At the MS2 level, Sr5PbSe6 (P-31m) shows a ΔHf of -1.84 eV atom⁻¹.
At the SevenNet-0 (machine-learned potential) level, Nb3Al4 (Immm) (remark: doubtful: it relaxed to a cell whose proportions differ from the given one's by over 8%) shows a ΔHf of -0.25 eV atom⁻¹.
At the PBEsol level, LiCd2GaSe4 (I-42m) shows a ΔHf of -0.73 eV atom⁻¹.
At the BLYP+D3 level, Mg4CdHgTe6 (P1) (remark: doubtful: it includes the strain energy of another functional's geometry) shows a ΔHf of -0.80 eV atom⁻¹.
According to r2SCAN, Al2BNP2 (Cm) has a ΔHf of -0.69 eV atom⁻¹.
According to HSE06, PtCd4 (Ccce) (remark: doubtful: it includes the strain energy of another functional's geometry) has a ΔHf of -0.07 eV atom⁻¹.
According to r2SCAN, V2W2C3 (C2/m) has a ΔHf of -0.33 eV atom⁻¹.
According to r2SCAN, Al3B3As4Sb2 (P3m1) has a ΔHf of 0.04 eV atom⁻¹.
At the r2SCAN level, BaPdSn2 (C2/c) shows a ΔHf of -0.67 eV atom⁻¹.
At the PET-OMat-S (machine-learned potential) level, Ba6Zn2AgIn3 (Immm) shows a ΔHf of -0.30 eV atom⁻¹.
At the vdW-DF-cx level, VZnBi (I4/mmm) (remark: doubtful: it includes the strain energy of another functional's geometry) shows a ΔHf of 0.13 eV atom⁻¹.
At the PBEsol+D3(BJ) level, Al5InNP3As2 (Pm) shows a ΔHf of -0.40 eV atom⁻¹.
At the r2SCAN level, ordered Cd0.4Hg0.6Se (R3m) shows a ΔHf of -0.44 eV atom⁻¹.
At the PBEsol level, Li7TaO6 (R3) shows a ΔHf of -2.25 eV atom⁻¹.
According to rev-vdW-DF2, In3B2AsSb4 (Imm2) (remark: doubtful: it includes the strain energy of another functional's geometry) has a ΔHf of 0.31 eV atom⁻¹.
At the SOGGA level, Ga4C3 (R-3m) shows a ΔHf of 0.50 eV atom⁻¹.
According to r2SCAN, MnCo2Ni9 (P4/mmm) has a ΔHf of -0.07 eV atom⁻¹.
At the PBEsol level, Ag2MgCl2Br2 (Cmmm) shows a ΔHf of -0.99 eV atom⁻¹.
At the r²SCAN+D3(BJ) level, TeAsI (C2/m) shows a ΔHf of -0.24 eV atom⁻¹.
According to r²SCAN+rVV10, Y2SSe2 (R3m) has a ΔHf of -2.22 eV atom⁻¹.
According to r2SCAN, Ca6Cr2O (Fm-3m) (remark: not the ground state) has a ΔHf of -0.46 eV atom⁻¹.
According to MACE-MPA-0 (machine-learned potential), Cd3WN4 (I-42m) has a ΔHf of -0.01 eV atom⁻¹.
According to PBEsol, Hf3Nb2N5 (C2/m) has a ΔHf of -1.70 eV atom⁻¹.
At the SevenNet-l3i5 (machine-learned potential) level, Ag2CuGeSe4 (I-4) shows a ΔHf of -0.19 eV atom⁻¹.
At the RPA@PBEsol level, Hf2GaN (R-3m) (remark: doubtful: it includes the strain energy of another functional's geometry) shows a ΔHf of -1.06 eV atom⁻¹.
At the BEEF-vdW level, Ti8Cr (I4/mmm) shows a ΔHf of 0.09 eV atom⁻¹.
At the PBEsol level, Au2NbSe (R-3m) shows a ΔHf of 0.28 eV atom⁻¹.
According to PBEsol, Ga2Al4AsSb5 (P3m1) has a ΔHf of -0.14 eV atom⁻¹.
At the PBEsol level, NaAu2PO4 (I-42m) shows a ΔHf of -1.15 eV atom⁻¹.
At the LDA level, HfVMoGa4 (I-4m2) (remark: doubtful: it includes the strain energy of another functional's geometry) shows a ΔHf of -0.35 eV atom⁻¹.
According to r2SCAN, SnBiTe3 (R-3) (remark: doubtful: it includes the strain energy of another functional's geometry) has a ΔHf of -0.21 eV atom⁻¹.
At the HSE06 level, Sn2Si11C (Imm2) (remark: doubtful: it includes the strain energy of another functional's geometry) shows a ΔHf of 0.26 eV atom⁻¹.